r²SCAN predicts that monoclinic KCl5 [No. 8] has a r2SCAN band gap without spin-orbit coupling of 2.55 eV.

r²SCAN gives rhombohedral Ti2PdN [No. 160] a λ at the reflectance dip of 460 nm and a dip reflectivity R_dip of 48 %.